DFT results

- Ge4Te3S in Pm-3m: GGA-PBE heat of formation -0.04 eV/atom
- L12 ScIr3 in Pm-3m: GGA-PBE (remark: doubtful: it includes the strain energy of another functional's geometry) heat of formation -0.58 eV/atom
- TiKSe2 in R3m: MACE-MPA-0 (machine-learned potential) heat of formation -1.19 eV/atom
- Si3GeO8 in P1: PBEsol+D3 (remark: doubtful: it includes the strain energy of another functional's geometry) heat of formation -2.35 eV/atom
- PbGe in F-43m: PET-OMAD-S (machine-learned potential) heat of formation 0.27 eV/atom
- Sn3N4 in P31c: SevenNet-0+D3(BJ) (machine-learned potential) heat of formation 0.15 eV/atom
- GeSi7 in C2/m: GGA-PBE (remark: doubtful: it includes the strain energy of another functional's geometry) heat of formation 0.02 eV/atom
- Ru2GeSi in P2_1: GGA-PBEsol heat of formation -0.49 eV/atom
- Ga5P3NAs in Cm: GGA-PBE heat of formation -0.31 eV/atom
- fluorite-type Sn2Pt: MACE-MPA-0 (machine-learned potential) heat of formation -0.47 eV/atom
- ZrHfO4 in I4_1/a: GGA-PBE (remark: doubtful: it includes the strain energy of another functional's geometry) heat of formation -3.48 eV/atom
- GaAlS3 in R3c: GGA-PBE heat of formation -0.78 eV/atom